First-principles data

Within PBEsol + Boltzmann transport with a constant mean free path, C15 Pt2La (r2SCAN structure) (remark: the same calculation in r2SCAN missed its lab check) is found to have an ordinary RH at 295 K (low-field limit, negative if electron-like) of 18.7 ×10⁻¹⁰ m³/C. GaAuMg in P-62m, #189 (r2SCAN structure) was studied in LAK + Boltzmann transport with a constant mean free path (remark: the same calculation in r2SCAN missed its lab check; the mean Hall coefficient's sign depends on the scattering that is assumed), where its ordinary RH at 295 K (H ∥ a, low-field limit, negative if electron-like) equals -0.489 ×10⁻¹⁰ m³/C, its ordinary weak-field Hall coefficient at 295 K with the field along the c axis (negative for electron-like carriers) equals 0.772 ×10⁻¹⁰ m³/C and its directional mean of the ordinary Hall coefficient for ωcτ ≪ 1 at 295 K (RH < 0 for electrons) equals -0.069 ×10⁻¹⁰ m³/C. Ta5B6 in Cmmm (r2SCAN structure, axes a < c < b) was studied in HSE06 + Boltzmann transport with a constant mean free path (remark: the same calculation in r2SCAN missed its lab check), where its ordinary RH at 295 K (H ∥ a, low-field limit, negative if electron-like) equals -5.32 ×10⁻¹⁰ m³/C, its initial slope dρ_H/dB of the ordinary Hall resistivity for B ∥ b at 295 K (negative if electron-like) equals -2.69 ×10⁻¹⁰ m³/C, its ordinary weak-field Hall coefficient at 295 K with the field along the c axis (negative for electron-like carriers) equals -0.494 ×10⁻¹⁰ m³/C and its directional mean of the ordinary Hall coefficient for ωcτ ≪ 1 at 295 K (RH < 0 for electrons) equals -2.83 ×10⁻¹⁰ m³/C. Within HSE06 + Boltzmann transport with a constant relaxation time, OsTiP in P-62m, #189 (r2SCAN structure) (remark: the same calculation in r2SCAN missed its lab check on Hall coefficients for a constant mean free path; a component's sign depends on the scattering that is assumed; so anisotropic that a polycrystal's value can lie far from the mean) is found to have an ordinary RH at 295 K (H ∥ a, low-field limit, negative if electron-like) of 3.37 ×10⁻¹⁰ m³/C, an ordinary weak-field Hall coefficient at 295 K with the field along the c axis (negative for electron-like carriers) of 11.7 ×10⁻¹⁰ m³/C and a directional mean of the ordinary Hall coefficient for ωcτ ≪ 1 at 295 K (RH < 0 for electrons) of 6.14 ×10⁻¹⁰ m³/C. Within HSE06 + Boltzmann transport with a constant relaxation time, ZrSn2 in Fddd (r2SCAN structure, axes a < b < c) (remark: the same calculation in r2SCAN missed its lab check on Hall coefficients for a constant mean free path; the mean Hall coefficient's sign depends on the scattering that is assumed) is found to have an ordinary RH at 295 K (H ∥ a, low-field limit, negative if electron-like) of -0.954 ×10⁻¹⁰ m³/C, an initial slope dρ_H/dB of the ordinary Hall resistivity for B ∥ b at 295 K (negative if electron-like) of -1.52 ×10⁻¹⁰ m³/C, an ordinary weak-field Hall coefficient at 295 K with the field along the c axis (negative for electron-like carriers) of -1.83 ×10⁻¹⁰ m³/C and a directional mean of the ordinary Hall coefficient for ωcτ ≪ 1 at 295 K (RH < 0 for electrons) of -1.43 ×10⁻¹⁰ m³/C. Within r2SCAN + Boltzmann transport with a constant relaxation time, LuMo6S8 in R-3 (r2SCAN structure) (remark: this method missed its lab check on Hall coefficients for a constant mean free path; so anisotropic that a polycrystal's value can lie far from the mean) is found to have an ordinary RH at 295 K (H ∥ a, low-field limit, negative if electron-like) of 13.9 ×10⁻¹⁰ m³/C, an ordinary weak-field Hall coefficient at 295 K with the field along the c axis (negative for electron-like carriers) of 53.1 ×10⁻¹⁰ m³/C and a directional mean of the ordinary Hall coefficient for ωcτ ≪ 1 at 295 K (RH < 0 for electrons) of 27.0 ×10⁻¹⁰ m³/C. Within HSE06 + Boltzmann transport with a constant relaxation time, Rh5Sc3B2 in P4/mbm, #127 (r2SCAN structure) (remark: the same calculation in r2SCAN missed its lab check on Hall coefficients for a constant mean free path; so anisotropic that a polycrystal's value can lie far from the mean) is found to have an ordinary RH at 295 K (H ∥ a, low-field limit, negative if electron-like) of 5.60 ×10⁻¹⁰ m³/C, an ordinary weak-field Hall coefficient at 295 K with the field along the c axis (negative for electron-like carriers) of 11.7 ×10⁻¹⁰ m³/C and a directional mean of the ordinary Hall coefficient for ωcτ ≪ 1 at 295 K (RH < 0 for electrons) of 7.64 ×10⁻¹⁰ m³/C. LuCoGe2 in Cmcm (r2SCAN structure, axes a < c < b) was studied in r2SCAN + SOC + Boltzmann transport with a constant relaxation time (remark: the same calculation in r2SCAN missed its lab check on Hall coefficients for a constant mean free path; so anisotropic that a polycrystal's value can lie far from the mean), where its ordinary RH at 295 K (H ∥ a, low-field limit, negative if electron-like) equals 2.54 ×10⁻¹⁰ m³/C, its initial slope dρ_H/dB of the ordinary Hall resistivity for B ∥ b at 295 K (negative if electron-like) equals 0.452 ×10⁻¹⁰ m³/C, its ordinary weak-field Hall coefficient at 295 K with the field along the c axis (negative for electron-like carriers) equals 1.29 ×10⁻¹⁰ m³/C and its directional mean of the ordinary Hall coefficient for ωcτ ≪ 1 at 295 K (RH < 0 for electrons) equals 1.43 ×10⁻¹⁰ m³/C. Within LAK + Boltzmann transport with a constant mean free path, Pt3La7 in P63mc, #186 (r2SCAN structure) (remark: the same calculation in r2SCAN missed its lab check; the mean Hall coefficient's sign depends on the scattering that is assumed) is found to have an ordinary RH at 295 K (H ∥ a, low-field limit, negative if electron-like) of 4.50 ×10⁻¹⁰ m³/C, an ordinary weak-field Hall coefficient at 295 K with the field along the c axis (negative for electron-like carriers) of -8.66 ×10⁻¹⁰ m³/C and a directional mean of the ordinary Hall coefficient for ωcτ ≪ 1 at 295 K (RH < 0 for electrons) of 0.115 ×10⁻¹⁰ m³/C. NiScGe in Pnma, #62 (r2SCAN structure, axes b < a < c) was studied in LAK + Boltzmann transport with a constant relaxation time (remark: the same calculation in r2SCAN missed its lab check on Hall coefficients for a constant mean free path; so anisotropic that a polycrystal's value can lie far from the mean), where its ordinary RH at 295 K (H ∥ a, low-field limit, negative if electron-like) equals 6.09 ×10⁻¹⁰ m³/C, its initial slope dρ_H/dB of the ordinary Hall resistivity for B ∥ b at 295 K (negative if electron-like) equals 1.48 ×10⁻¹⁰ m³/C, its ordinary weak-field Hall coefficient at 295 K with the field along the c axis (negative for electron-like carriers) equals 2.04 ×10⁻¹⁰ m³/C and its directional mean of the ordinary Hall coefficient for ωcτ ≪ 1 at 295 K (RH < 0 for electrons) equals 3.20 ×10⁻¹⁰ m³/C. Ti3O in P312 (r2SCAN structure) was studied in r2SCAN + Boltzmann transport with a constant mean free path (remark: this method missed its lab check; a component's sign depends on the scattering that is assumed; the bands' parts of the mean Hall coefficient nearly cancel, so unequal scattering could change even its sign), where its ordinary RH at 295 K (H ∥ a, low-field limit, negative if electron-like) equals -4.34 ×10⁻¹⁰ m³/C, its ordinary weak-field Hall coefficient at 295 K with the field along the c axis (negative for electron-like carriers) equals -0.911 ×10⁻¹⁰ m³/C and its directional mean of the ordinary Hall coefficient for ωcτ ≪ 1 at 295 K (RH < 0 for electrons) equals -3.20 ×10⁻¹⁰ m³/C. NiBe in Pm-3m (r2SCAN structure) was studied in HSE06 + Boltzmann transport with a constant relaxation time (remark: the same calculation in r2SCAN missed its lab check on Hall coefficients for a constant mean free path; the lattice has imaginary phonons at 295 K in one or more functionals; the mean Hall coefficient's sign depends on the scattering that is assumed), where its ordinary RH at 295 K (low-field limit, negative if electron-like) equals 0.688 ×10⁻¹⁰ m³/C. Al9Co2Sr in P6/mmm, #191 (r2SCAN structure) was studied in r2SCAN + SOC + Boltzmann transport with a constant relaxation time (remark: the same calculation in r2SCAN missed its lab check on Hall coefficients for a constant mean free path), where its ordinary RH at 295 K (H ∥ a, low-field limit, negative if electron-like) equals 11.7 ×10⁻¹⁰ m³/C, its ordinary weak-field Hall coefficient at 295 K with the field along the c axis (negative for electron-like carriers) equals 11.3 ×10⁻¹⁰ m³/C and its directional mean of the ordinary Hall coefficient for ωcτ ≪ 1 at 295 K (RH < 0 for electrons) equals 11.5 ×10⁻¹⁰ m³/C. Within LAK + Boltzmann transport with a constant relaxation time, Lu3Cu4Si4 in Immm (r2SCAN structure, axes a < b < c) (remark: the same calculation in r2SCAN missed its lab check on Hall coefficients for a constant mean free path; a component's sign depends on the scattering that is assumed; so anisotropic that a polycrystal's value can lie far from the mean) is found to have an ordinary RH at 295 K (H ∥ a, low-field limit, negative if electron-like) of 5.17 ×10⁻¹⁰ m³/C, an initial slope dρ_H/dB of the ordinary Hall resistivity for B ∥ b at 295 K (negative if electron-like) of -0.798 ×10⁻¹⁰ m³/C, an ordinary weak-field Hall coefficient at 295 K with the field along the c axis (negative for electron-like carriers) of 10.0 ×10⁻¹⁰ m³/C and a directional mean of the ordinary Hall coefficient for ωcτ ≪ 1 at 295 K (RH < 0 for electrons) of 4.79 ×10⁻¹⁰ m³/C. Within PBEsol + Boltzmann transport with a constant relaxation time, Ti2Be17 in R-3m (r2SCAN structure) (remark: the same calculation in r2SCAN missed its lab check on Hall coefficients for a constant mean free path) is found to have an ordinary RH at 295 K (H ∥ a, low-field limit, negative if electron-like) of 3.70 ×10⁻¹⁰ m³/C, an ordinary weak-field Hall coefficient at 295 K with the field along the c axis (negative for electron-like carriers) of 0.698 ×10⁻¹⁰ m³/C and a directional mean of the ordinary Hall coefficient for ωcτ ≪ 1 at 295 K (RH < 0 for electrons) of 2.70 ×10⁻¹⁰ m³/C. Within LAK + Boltzmann transport with a constant mean free path, CoZr6As2 in P-62m, #189 (r2SCAN structure) (remark: the same calculation in r2SCAN missed its lab check; so anisotropic that a polycrystal's value can lie far from the mean) is found to have an ordinary RH at 295 K (H ∥ a, low-field limit, negative if electron-like) of -1.56 ×10⁻¹⁰ m³/C, an ordinary weak-field Hall coefficient at 295 K with the field along the c axis (negative for electron-like carriers) of 12.5 ×10⁻¹⁰ m³/C and a directional mean of the ordinary Hall coefficient for ωcτ ≪ 1 at 295 K (RH < 0 for electrons) of 3.12 ×10⁻¹⁰ m³/C. A15 SnTa3 (r2SCAN structure) was studied in r2SCAN + Boltzmann transport with a constant mean free path (remark: this method missed its lab check), where its ordinary RH at 295 K (low-field limit, negative if electron-like) equals 3.33 ×10⁻¹⁰ m³/C. Within PBEsol + Boltzmann transport with a constant mean free path, Pd4Nb5As4 in I4/m, #87 (r2SCAN structure) (remark: the same calculation in r2SCAN missed its lab check) is found to have an ordinary RH at 295 K (H ∥ a, low-field limit, negative if electron-like) of 1.80 ×10⁻¹⁰ m³/C, an ordinary weak-field Hall coefficient at 295 K with the field along the c axis (negative for electron-like carriers) of 4.66 ×10⁻¹⁰ m³/C and a directional mean of the ordinary Hall coefficient for ωcτ ≪ 1 at 295 K (RH < 0 for electrons) of 2.76 ×10⁻¹⁰ m³/C. Within HSE06 + Boltzmann transport with a constant relaxation time, HfNi4As2 in P42/mnm (r2SCAN structure) (remark: the same calculation in r2SCAN missed its lab check on Hall coefficients for a constant mean free path) is found to have an ordinary RH at 295 K (H ∥ a, low-field limit, negative if electron-like) of 0.200 ×10⁻¹⁰ m³/C, an ordinary weak-field Hall coefficient at 295 K with the field along the c axis (negative for electron-like carriers) of 4.01 ×10⁻¹⁰ m³/C and a directional mean of the ordinary Hall coefficient for ωcτ ≪ 1 at 295 K (RH < 0 for electrons) of 1.47 ×10⁻¹⁰ m³/C. Rh3Pb2S2 in R-3m (r2SCAN structure) was studied in r2SCAN + SOC + Boltzmann transport with a constant relaxation time (remark: the same calculation in r2SCAN missed its lab check on Hall coefficients for a constant mean free path), where its ordinary RH at 295 K (H ∥ a, low-field limit, negative if electron-like) equals -4.80 ×10⁻¹⁰ m³/C, its ordinary weak-field Hall coefficient at 295 K with the field along the c axis (negative for electron-like carriers) equals 0.228 ×10⁻¹⁰ m³/C and its directional mean of the ordinary Hall coefficient for ωcτ ≪ 1 at 295 K (RH < 0 for electrons) equals -3.12 ×10⁻¹⁰ m³/C. Within r2SCAN + SOC + Boltzmann transport with a constant relaxation time, D022-Ga3Ti (r2SCAN structure) (remark: the same calculation in r2SCAN missed its lab check on Hall coefficients for a constant mean free path; a component's sign depends on the scattering that is assumed) is found to have an ordinary RH at 295 K (H ∥ a, low-field limit, negative if electron-like) of -0.598 ×10⁻¹⁰ m³/C, an ordinary weak-field Hall coefficient at 295 K with the field along the c axis (negative for electron-like carriers) of 1.06 ×10⁻¹⁰ m³/C and a directional mean of the ordinary Hall coefficient for ωcτ ≪ 1 at 295 K (RH < 0 for electrons) of -0.046 ×10⁻¹⁰ m³/C. Within r2SCAN + Boltzmann transport with electron-phonon scattering, chromium diphosphide in C2/m, #12 (axes b < c < a) (remark: this method missed its lab check on Hall coefficients for a constant mean free path; so anisotropic that a polycrystal's value can lie far from the mean) is found to have a directional mean of the ordinary Hall coefficient for ωcτ ≪ 1 at 295 K (RH < 0 for electrons) of -4.00 ×10⁻¹⁰ m³/C and a lattice-scattering-limited Hall mobility at 295 K based on averages over directions of 8.6 cm²/(V s). Within PBEsol + Boltzmann transport with a constant relaxation time, BaZn2Si2 in I4/mmm (r2SCAN structure) (remark: the same calculation in r2SCAN missed its lab check on Hall coefficients for a constant mean free path; a component's sign depends on the scattering that is assumed) is found to have an ordinary RH at 295 K (H ∥ a, low-field limit, negative if electron-like) of 4.94 ×10⁻¹⁰ m³/C, an ordinary weak-field Hall coefficient at 295 K with the field along the c axis (negative for electron-like carriers) of -1.39 ×10⁻¹⁰ m³/C and a directional mean of the ordinary Hall coefficient for ωcτ ≪ 1 at 295 K (RH < 0 for electrons) of 2.83 ×10⁻¹⁰ m³/C. Zr5GeSb3 in P63/mcm (r2SCAN structure) was studied in PBEsol + Boltzmann transport with a constant mean free path (remark: the same calculation in r2SCAN missed its lab check), where its ordinary RH at 295 K (H ∥ a, low-field limit, negative if electron-like) equals -18.8 ×10⁻¹⁰ m³/C, its ordinary weak-field Hall coefficient at 295 K with the field along the c axis (negative for electron-like carriers) equals -3.64 ×10⁻¹⁰ m³/C and its directional mean of the ordinary Hall coefficient for ωcτ ≪ 1 at 295 K (RH < 0 for electrons) equals -13.7 ×10⁻¹⁰ m³/C. L10 GaTi was studied in r2SCAN + Boltzmann transport with electron-phonon scattering (remark: this method missed its lab check on Hall coefficients for a constant mean free path), where its ordinary RH at 295 K (H ∥ a, low-field limit, negative if electron-like) equals -1.03 ×10⁻¹⁰ m³/C, its ordinary weak-field Hall coefficient at 295 K with the field along the c axis (negative for electron-like carriers) equals -0.325 ×10⁻¹⁰ m³/C, its directional mean of the ordinary Hall coefficient for ωcτ ≪ 1 at 295 K (RH < 0 for electrons) equals -0.796 ×10⁻¹⁰ m³/C and its lattice-scattering-limited Hall mobility at 295 K based on averages over directions equals 5.5 cm²/(V s). Al13Ba7 in P-3m1, #164 (r2SCAN structure) was studied in PBEsol + Boltzmann transport with a constant mean free path (remark: the same calculation in r2SCAN missed its lab check; a component's sign depends on the scattering that is assumed; so anisotropic that a polycrystal's value can lie far from the mean), where its ordinary RH at 295 K (H ∥ a, low-field limit, negative if electron-like) equals 13.1 ×10⁻¹⁰ m³/C, its ordinary weak-field Hall coefficient at 295 K with the field along the c axis (negative for electron-like carriers) equals 0.423 ×10⁻¹⁰ m³/C and its directional mean of the ordinary Hall coefficient for ωcτ ≪ 1 at 295 K (RH < 0 for electrons) equals 8.89 ×10⁻¹⁰ m³/C. Within HSE06 + Boltzmann transport with a constant relaxation time, Ir2LaSi2 in I4/mmm, #139 (r2SCAN structure) (remark: the same calculation in r2SCAN missed its lab check on Hall coefficients for a constant mean free path; so anisotropic that a polycrystal's value can lie far from the mean) is found to have an ordinary RH at 295 K (H ∥ a, low-field limit, negative if electron-like) of 4.43 ×10⁻¹⁰ m³/C, an ordinary weak-field Hall coefficient at 295 K with the field along the c axis (negative for electron-like carriers) of 2.96 ×10⁻¹⁰ m³/C and a directional mean of the ordinary Hall coefficient for ωcτ ≪ 1 at 295 K (RH < 0 for electrons) of 3.94 ×10⁻¹⁰ m³/C. CaZnSn in P63/mmc (r2SCAN structure) was studied in LAK + Boltzmann transport with a constant relaxation time (remark: the same calculation in r2SCAN missed its lab check on Hall coefficients for a constant mean free path; the mean Hall coefficient's sign depends on the scattering that is assumed; so anisotropic that a polycrystal's value can lie far from the mean), where its ordinary RH at 295 K (H ∥ a, low-field limit, negative if electron-like) equals 79.1 ×10⁻¹⁰ m³/C, its ordinary weak-field Hall coefficient at 295 K with the field along the c axis (negative for electron-like carriers) equals 121 ×10⁻¹⁰ m³/C and its directional mean of the ordinary Hall coefficient for ωcτ ≪ 1 at 295 K (RH < 0 for electrons) equals 93.1 ×10⁻¹⁰ m³/C. Within LAK + Boltzmann transport with a constant relaxation time, Hf2Au in I4/mmm (r2SCAN structure) (remark: the same calculation in r2SCAN missed its lab check on Hall coefficients for a constant mean free path) is found to have an ordinary RH at 295 K (H ∥ a, low-field limit, negative if electron-like) of 8.68 ×10⁻¹⁰ m³/C, an ordinary weak-field Hall coefficient at 295 K with the field along the c axis (negative for electron-like carriers) of 1.61 ×10⁻¹⁰ m³/C and a directional mean of the ordinary Hall coefficient for ωcτ ≪ 1 at 295 K (RH < 0 for electrons) of 6.33 ×10⁻¹⁰ m³/C. Within PBEsol + Boltzmann transport with a constant mean free path, hexagonal Laves phase Os2Zr (r2SCAN structure) (remark: the same calculation in r2SCAN missed its lab check) is found to have an ordinary RH at 295 K (H ∥ a, low-field limit, negative if electron-like) of 0.222 ×10⁻¹⁰ m³/C, an ordinary weak-field Hall coefficient at 295 K with the field along the c axis (negative for electron-like carriers) of -3.44 ×10⁻¹⁰ m³/C and a directional mean of the ordinary Hall coefficient for ωcτ ≪ 1 at 295 K (RH < 0 for electrons) of -0.999 ×10⁻¹⁰ m³/C. Within PBEsol + Boltzmann transport with a constant relaxation time, Nb3Te4 in P63/m, #176 (r2SCAN structure) (remark: the same calculation in r2SCAN missed its lab check on Hall coefficients for a constant mean free path; without dispersion, so weakly bound layers or chains may lie too far apart; a component's sign depends on the scattering that is assumed; so anisotropic that a polycrystal's value can lie far from the mean) is found to have an ordinary RH at 295 K (H ∥ a, low-field limit, negative if electron-like) of -8.95 ×10⁻¹⁰ m³/C, an ordinary weak-field Hall coefficient at 295 K with the field along the c axis (negative for electron-like carriers) of 97.7 ×10⁻¹⁰ m³/C and a directional mean of the ordinary Hall coefficient for ωcτ ≪ 1 at 295 K (RH < 0 for electrons) of 26.6 ×10⁻¹⁰ m³/C. RuZr5Sb3 in P63/mcm, #193 (r2SCAN structure) was studied in PBEsol + Boltzmann transport with a constant relaxation time (remark: the same calculation in r2SCAN missed its lab check on Hall coefficients for a constant mean free path; the mean Hall coefficient's sign depends on the scattering that is assumed), where its ordinary RH at 295 K (H ∥ a, low-field limit, negative if electron-like) equals 3.88 ×10⁻¹⁰ m³/C, its ordinary weak-field Hall coefficient at 295 K with the field along the c axis (negative for electron-like carriers) equals -10.3 ×10⁻¹⁰ m³/C and its directional mean of the ordinary Hall coefficient for ωcτ ≪ 1 at 295 K (RH < 0 for electrons) equals -0.850 ×10⁻¹⁰ m³/C.